At the LAK on r2SCAN geometries level, an In atom (neighbours O at 2.15, 2.17, 2.27 and 2.37 Å; nearest metal Zn at 2.95 Å; 2.23 Å from the defect) with the most spin in its sphere at an O vacancy holding one H (charge 0; as H on metal; the missing O was bonded to 2 In, 1 Ga and 1 Zn; nearest metals Ga at 2.1 Å, In at 2.2 Å, Zn at 2.3 Å, In at 2.3 Å and Zn at 3.3 Å) in amorphous InGaZnO4 (remark: a learned potential made the glass; the structure isn't a minimum in HSE06; it may ionize in a larger cell; this form is never the stable one in HSE06) shows an atomic s spin population ρ_s in the PAW sphere of 0.220 electrons, a p component of the local spin magnetization in the PAW sphere of 0.085 electrons and a local d spin magnetization in the PAW sphere of -0.005 electrons.